First-principles data

At the HSE06 ΔSCF on r2SCAN+rVV10 geometries level, a surface Al atom (bonded to F and 3 N; 1.7 Å below the adsorbate-free surface's top heavy atom; one of 5 alike) beside intact adsorbed SiH2Cl2 on F/AlN(0001) at θ = 0.75 F per surface Al (coverage 1.00 per nm²) (remark: its lab check passed, but had no case like this; the slab has an unscreened polarization field; the slab's own field lowers the top's lines by roughly 0.55 eV against the substrate's; its calibration, in a metal, may not carry over; at best metastable, as a reacted form is lower; a bond of the surface opens) shows a binding energy Eb of the aluminum 2p3/2 level with respect to the vacuum level of the surface without adsorbates (calibrated to one measured line) of 79.69 eV.
According to HSE06 on r2SCAN+rVV10 geometries, polar Pca2₁ HfO2 containing Er on 6.25% of cation sites together with compensating O-site vacancies on 1.56% of O sites ((111) film at -2% biaxial strain, one quasi-random Hf30Er2O63 cell, uniform polarization reversal with oxygen crossing the cation planes, through Pbcm) (remark: not checked against measurements) has an energy barrier to polarisation reversal, ΔEb of 177.3 meV per formula unit.
At the r2SCAN level, a freestanding 1.78 nm (10-11) film of hexagonal Ti (P63/mmc, no. 194) (16 atomic layers, both faces Ti-terminated and cut 0.37 Å above the next layer) (remark: magnetic here, unlike the bulk, perhaps spuriously; functionals differ widely on its moments) shows a maximum magnetic moment per atomic site of 1.12 μB, a lowest site magnetic moment (largest moment taken as positive) of -0.14 μB and a sum of local magnetic moments per 16-atom cell of 3.06 μB.
At the r2SCAN-D4/SMD//B3LYP-D4 level, the cleavage of the Si–N bond of the silicon nitride cluster model Si(OH)3-NHSiH3 by H3PO4 in aqueous solution (2 further explicit waters, etchant at 1 mol/L, associative path) (remark: this method missed its lab check; ωB97M-V's Si-N barriers are far below those from measured etch rates) shows a maximum Gibbs energy rise from the reactants or any minimum to a later transition state at 25 °C of 30.4 kJ/mol and a log10 k (Eyring, per bond, k in s⁻¹, 25 °C, 1 M etchant) of 7.5.
According to PBEsol ΔSCF on r2SCAN+rVV10 geometries, an O atom (in C8H20N2OTa; bonded to H and Ta) of the adsorbed product of the step O-Ta(NtBu)(NEt2)2* + H2O → O-Ta(NtBu)(NEt2)(OH)* + HNEt2 (earlier: Ta(NtBu)(NEt2)3 binds at O-H and loses NEt2 as HNEt2) on Ta2O5 (amorphous, 4.7 surface OH per nm²) (coverage 0.79 per nm²) (remark: its lab check passed, but had no case like this; one small patch, and a learned potential made the glass; the surface is metastable, as it has a lower form; the product may have lower forms) has a binding energy Eb of the oxygen 1s level with respect to the vacuum level of the surface without adsorbates (calibrated to one measured line) of 536.95 eV and a ΔBE(O 1s) vs. the substrate peak of 1.60 eV.
According to HISS, interstitial H near the interface of amorphous Al2O3 on ZnO(11-20) (2.7 Å into the amorphous Al2O3 from interface 1, bonded to 1 O at charge +1, bonded to 2 Al at charge -1) (remark: one site in one model; not converged with the cell's size; the same calculation in HSE06 missed its lab check) has a U_eff = E(q+1) + E(q−1) − 2E(q) at q = 0 of -5.25 eV.
According to r2SCAN+rVV10, the etch step (*N)3Si(OH) + H2O(g) → (*N)2Si(OH)2 + *NH (H2O breaking the Si-N back bond) on non-crystalline Si3N4 with surface concentrations [NH2] = 4.3 nm⁻² and [NH] = 4.3 nm⁻² (at the Si that starts bonded to O at 1.65, N at 1.74, N at 1.75 and N at 1.77 Å, whose 1.77 Å bond breaks, 1.16 nm² cell) (remark: one patch of a glass that a learned potential made; one site of one small amorphous model; the surface is metastable, as it has a lower form) has a change in zero-point energy from the adsorbed reactant to the transition state of -0.07 eV, a ZPE correction to ETS (referenced to the separated reactants) of 0.03 eV and a zero-point energy term in the adsorption energy of the pre-reaction complex of 0.1 eV.
According to r2SCAN on HSE06 geometries, interstitial F adjacent to O-site N in monoclinic ZrO2 (P21/c, no. 14) (charge -1, spin 1/2, on the O site with 3 Zr at a mean 2.09 Å, about C1 symmetry, nucleus: N with 3 Zr at 2.12 to 2.18 Å and 1 F at 2.16 Å, part of the defect and with the most spin) (remark: this charge is never the stable one; in a test radical the isotropic part was over 25% off the all-electron value) has a ¹⁴N isotropic hyperfine coupling constant of 49.1 MHz and a ¹⁴N anisotropic hyperfine constant b (A∥ = a + 2b) of 37.4 MHz.
According to rev-vdW-DF2, the reaction CH3CH2I* → CH2CH2I* + H* on Mo(110) precovered with 2.9 (CH3)3CN per nm² (1.75 nm² cell) (remark: this method missed its lab check on clean surfaces' barriers; the barrier may be too high, as the path starts above the reactants' lowest state; the path may rise further; only an estimate, as no saddle converged; further bonds break past the saddle) has an activation energy from the adsorbed reactant of 0.76 eV.
At the binary-encounter-Bethe (BEB) theory on Hartree-Fock orbitals with an ωB97M-V threshold level, gaseous NbF5(OMe2) (name: (dimethyl ether)pentafluoroniobium) (remark: not checked against measurements) shows an electron-impact ionization rate constant (Maxwellian EEDF, Te = 2 eV) of 4.4e-17 m³/s, an electron-impact ionization rate constant (Maxwellian EEDF, Te = 3 eV) of 6.3e-16 m³/s, an electron-impact ionization rate constant (Maxwellian EEDF, Te = 5 eV) of 7e-15 m³/s and an electron-impact ionization rate constant (Maxwellian EEDF, Te = 10 eV) of 5.7e-14 m³/s.
According to r2SCAN on HSE06 geometries, Ti-site Co in rutile (TiO2) (charge -1, spin 2, about D2h symmetry, nucleus: Ti with 6 O at 1.90 to 1.99 Å, 2.93 Å from the atom with the most spin, mean of 2 alike) (remark: not checked against measurements; the ground state is unsure; the sign means little, as η is near 1) has a CQ(⁴⁷Ti) of 17.0 MHz.
According to r2SCAN+rVV10, a regular Si-O bond near the interface of HfO2/SiO2 on a Si0.75Ge0.25(001) layer strained to Si (1.7 Å into the amorphous SiO2 from interface 1, the upper (001) face of Si0.75Ge0.25 against SiO2, total charge 0, reaction: among the atoms of Si-O + H2O, a step that breaks Hf-O and O-H and forms O-H and Si-O) (remark: one path at one site in one model; a more direct path may be much lower; an end point may not be fully relaxed; not checked against measurements) has a forward activation energy of 3.00 eV and an activation energy for the reverse reaction, Ea,r of 0.62 eV.
At the r2SCAN on r2SCAN+rVV10 geometries level, a C atom (in a molecule with no bond to the surface; bonded to 3 H and C; one of 2 alike) of intact adsorbed tricarbonyl(2,3-dimethylbutadiene)ruthenium on Al2O3 (amorphous, 7.2 surface OH per nm²) (coverage 0.90 per nm²) (remark: one small patch, and a learned potential made the glass; the surface is metastable, as it has a lower form) shows a net Bader charge of the carbon atom in the ground state of -0.03 e, a net Bader charge of the core-ionized carbon atom, core-hole charge included of -1.11 e and an adsorbate Bader electron gain in the core-hole state (overstates charge transfer) of 0.06.
At the rev-vdW-DF2 level, Rh(Me-amd)(CO) adsorbed on Si-terminated MnP-type RhSi(011) (axes b < a < c) precovered with 15.2 Si per nm² (1.58 nm² cell, Me-amd: N,N'-dimethylacetamidinate) (remark: the surface itself rearranges; an adsorbed state may be short-lived) shows a minimum adsorbate–surface Rh–Si distance of 2.31 Å, a minimum adsorbate–surface N–Si distance of 1.81 Å, an adsorbate Rh–N bond length of 2.16 Å, a maximum C-N bond length within the adsorbate of 1.47 Å, an adsorbate C–C bond length of 1.51 Å and an adsorbate Rh–C bond length of 1.93 Å.
According to r2SCAN+rVV10, a shorted capacitor of polar (Pca21) ZrO2 (001) between Mo(110) electrodes (8 cation planes thick, bcc Mo strained to fit the film, abrupt single-domain model, polarization counted from cubic fluorite, with 1 O added for each outermost cation at its top interface, polarized toward the top interface, planes counted from the interface that the polarization points away from) (remark: not checked against measurements) has a N(EF) in cation plane 7 of 0.0035 per eV per cation and a N(EF) in cation plane 8 of 0.045 per eV per cation.
According to r2SCAN, the Si vacancy adjacent to Si-site P in 4H-SiC (4H polytype, charge -3, Cs symmetry, local vibrational mode: the highest of 3 found about its light atoms, mainly a stretch of C-P) (remark: the defect has a further local mode, which wasn't calculated) has a kinetic energy distribution (KED) fraction for one carbon atom 1.69 Å from the defect's phosphorus of 0.66 and a fraction of the mode's kinetic energy localized on the defect's P atom of 0.11.
According to LDA, wurtzite AlN co-doped with Ca (16.7% of cation sites) and Ti (16.7% of cation sites) ((0001) film at -2% biaxial strain, one quasi-random Al32Ca8Ti8N48 cell, uniform polarization reversal through the layered hexagonal structure) (remark: not checked against measurements) has an energy barrier to polarisation reversal, ΔEb of 432.1 meV per formula unit, a ΔE between final and initial polarization states, E_final − E_initial, with dopants kept on their original sites of -6.0 meV per formula unit and a half the switched polarization along c of 130.2 μC/cm2.
According to r2SCAN+rVV10, the ligand transfer Cl* + Zn(C2H5)2 → C2H5* + ZnCl(C2H5), which hands C2H5 to a top Mg atom (originally bonded to 5 Cl) on MgCl2(10-14) (1.56 nm² cell) (remark: the product has a lower form) has a new carbon–magnesium bond length in the product of 2.11 Å.
According to r2SCAN on r2SCAN+rVV10 geometries, the reaction Si-H + HBr → Si-Br + H2 of one molecule with one Si-H bond in hydrogenated amorphous silicon, with 10% H (modelled as H12Si108) (at one 1.5 Å bond picked for a low product, with the attacked Si bonded to 1 H and 3 Si, and the leaving H to 1 Si) (remark: barely checked against measurements; a learned potential made the glass; some cells of the glass have a lower form; probably about 0.2 eV too low, to judge by coupled cluster on molecules) has a transition-state energy relative to the gas-phase molecule and pristine glass of 1.30 eV.
According to LAK on r2SCAN geometries, an In atom (bonded to 6 O; 3.45 Å from the defect) at an O vacancy (charge 0; the missing O was bonded to 3 In; nearest metals In at 1.6 Å, In at 1.9 Å, In at 2.3 Å, In at 3.3 Å and In at 3.5 Å) in amorphous In-Ga-O with In:Ga = 2:1 (remark: such values missed their lab check, which had only other elements; a learned potential made the glass) has a ¹¹⁵In NMR quadrupolar coupling parameter C_Q of 197 MHz.
According to rev-vdW-DF2, the band of the Hf-Cl stretch of Cl bonded to Hf (mixed with the motion of the slab's own bonds; one mode per cell) at the reacting site before the step O-HfCl3* + H2O → O-HfCl2(OH)* + HCl (earlier: HfCl4 binds at O-H and loses Cl as HCl) on amorphous InGaZnO4 with 6.9 OH per nm² (1.2 nm² cell) (remark: one small patch, and a learned potential made the glass; other bonds also changed, which the equation doesn't show) has an average interatomic distance in the bonds that stretch of 2.329 Å.
At the r2SCAN+rVV10 level, a lone Ta adatom at a square-microfaceted A step on Ir(111) (remark: this method missed its lab check on barriers) shows a migration barrier on the upper terrace, by hopping of 0.576 eV, a barrier to adatom hopping along the ascending step edge, on the lower terrace side of 1.022 eV, an energy barrier for an adatom at the upper step edge to hop down to the lower terrace of 1.269 eV, an additional step-edge barrier for hopping down, taken as descent saddle energy minus terrace saddle energy of 0.741 eV, a step-edge exchange barrier for downward transport, referenced to the adatom at the upper edge of 0.619 eV and an ES barrier for descent by exchange, E_saddle(step) − E_saddle(terrace) of 0.091 eV.
At the HSE06 on r2SCAN geometries level, a Ga atom (bonded to 4 O; 3.01 Å from the defect) at an O vacancy holding one H (charge +1; as H on metal; the missing O was bonded to 3 Ga; nearest metals Ga at 1.7 Å, Ga at 2.1 Å, Ga at 2.3 Å, Ga at 3.3 Å and Ga at 3.3 Å) in amorphous Ga2O3 (remark: such values missed their lab check; a learned potential made the glass) shows a ⁷¹Ga quadrupole coupling C_Q (eQV_zz/h) of -15.4 MHz.
According to r2SCAN+rVV10, a Cl atom (in Cl4W; bonded to W, and to Ti of the surface; one of 4 alike) of reacted WCl5 (split into Cl4W (on Si and Ti) and Cl (on Ti)) on bare C54-phase TiSi2(001) (coverage 0.64 per nm²) (remark: the thin slab distorts; the surface is metastable, as it has a lower form; other products may be lower) has a Cl–W bond length of 2.50 Å, an adsorbate–surface Cl–Ti bond length of 2.87 Å and a z − z(top heavy atom of the adsorbate-free surface) of 2.4 Å.